First-principles data

Within PBEsol on HSE06 geometries, Ga on In's site in bixbyite In2O3 in Ia-3 (charge +1, spin 1/2, on the In site with 6 O at a mean 2.18 Å, about C1 symmetry, nucleus: In with 5 O at 2.09 to 2.19 Å, 2.54 Å from the atom with the most spin) is found to have a quadrupolar coupling constant CQ of ¹¹⁵In of -144 MHz and a spin density integrated over the atom's Voronoi cell of -0.001 electrons. Within HSE06, a stack of SiO2 on 3C-SiC(001) (interface (2)) (remark: one small model of the interface; this method missed its lab check) is found to have a valence band offset (VBM of 3C-SiC less that of amorphous SiO2) of 2.10 eV and a conduction band offset (CBM of amorphous SiO2 less that of 3C-SiC) of 3.15 eV.